[an independent-particle absorption spectrum (r2SCAN, shifted to HSE06's gap)] KGa3 [I-4m2], gap: HSE06, wavelength: 1550, thickness: 500: calculated height of the onset of absorption above the band gap = 0.10 eV
[a learned potential, quasi-harmonic to first order, on a structure that the potential relaxed and DFT didn't] BeB2C2 [P2_12_12_1]: mean linear thermal expansion at 300 K by a learned potential = 3.8 10⁻⁶/K, mean linear thermal expansion from 300 to 1000 K by a learned potential = 6.2 10⁻⁶/K, mean Grüneisen parameter at 300 K by a learned potential = 0.74, thermal pressure coefficient at 300 K by a learned potential = 1.76 MPa/K, thermal expansion along a at 300 K by a learned potential = 9.1 10⁻⁶/K, thermal expansion along b at 300 K by a learned potential = 1.0 10⁻⁶/K
[DFT (PBEsol)] Ti2CdC [P6_3/mmc]: net magnetic moment = 0.00 μB/atom
[r2SCAN meta-GGA] TaBeB [P-6m2]: net magnetic moment = 0.00 μB/atom